{"compound": "HfO2/SiO2 on Si0.75Ge0.25(001) strained to Si", "system": "added Sb atom (bonded to 2 Ge at 2.59 to 2.60 Å and 1 Si at 2.63 Å; 0.2 Å into the Si0.75Ge0.25 from the Si0.75Ge0.25/SiO2 interface at the channel's lower face) at a Si dangling bond (backed by two Ge and one Si) with Sb in place of the Si (charge 0; 0.2 Å into the Si0.75Ge0.25 from the Si0.75Ge0.25/SiO2 interface at the channel's lower face) in a stack", "method": "HSE06 ΔSCF", "remark": "atoms' shifts narrowly missed their lab check; one small model of the interface; the alloy is an ordered stand-in", "Sb 3d binding energy measured from the Si0.75Ge0.25 valence-band maximum minus that of gaseous SbH3 measured from the vacuum level [eV]": -8.07}